First-principles data

Task: estimate the r²SCAN result for Ba3GeO4 (space group #62).
Answer: enthalpy of formation -2.52 eV/atom

Experimentally, PdSi (Pnma) has a superconducting temperature of 0.93 K (B31).
Task: estimate the isotropic Eliashberg theory in PBEsol result for MnP-type PdSi (space group Pnma).
Answer: Tc (isotropic Migdal–Eliashberg) 0.0 K